Task: estimate the SG4 result for monoclinic In2Ga2AsP2Sb [P2].
Answer: mixing enthalpy with respect to Cmm2 In2Ga2P3Sb and Cmm2 In2Ga2As3Sb 2.635 meV atom⁻¹

Task: estimate the PBEsol result for CsPSSe2 [Immm].
Answer: volume per atom 31.8 Å³/atom

Q: What does MACE-MPA-0+D3(BJ) (machine-learned potential) give for InGa7Se6S2 [P3m1]?
A: The lowest Γ-point phonon frequency excluding acoustic modes (imaginary reported as negative) is 11.23 cm⁻¹.

Task: estimate the HSE06 result for orthorhombic Hg2Al [Cmmm].
Answer: mean density of states in a window of roughly ±0.2 eV centred on E_F 0.361 states/eV per atom

Task: estimate the HSE06 result for hexagonal CaAg3Zn2 [P6/mmm].
Answer: mean density of states in a window of roughly ±0.2 eV centred on E_F 0.298 states/eV per atom

Task: estimate the r2SCAN result for rhombohedral zinc(II) selenide (ZnSe) [R3m] (using the ZnS cell parameters).
Answer: mean nearest-neighbour (NN) spacing 2.333 Å and average Se-site bond length (4 nearest neighbors) 2.334 Å

Q: What does r2SCAN give for Hf4CuZnN2 [P-6m2] (on the lattice of Hf4AuZnN2)?
A: The computed E_gap is 0.00 eV.

Q: What does r2SCAN give for Mg3ZnO4 [Imm2] (at 8 GPa)?
A: The volume per atom is 10.5 Å³/atom.

Q: What does PBEsol+D3 give for fluorite-type silicon dioxide?
A: The ΔE (vs. P41212 phase) is 909.3 meV atom⁻¹.

Q: What does PET-OMAD-S (machine-learned potential) give for wolframite-type ScTaO4 [P2/c]?
A: The bulk modulus B is 176 GPa.

Q: What does r2SCAN give for rhombohedral Ti2GaS [R3m]?
A: The lowest Γ-point phonon frequency excluding acoustic modes (imaginary reported as negative) is 114.1 cm⁻¹.

Task: estimate the GW (G0W0 from HSE06) result for tetragonal Al2SnSe [I-42d] (under biaxial strain of +3% in the (110) plane).
Answer: computed minimum direct energy gap 1.550 eV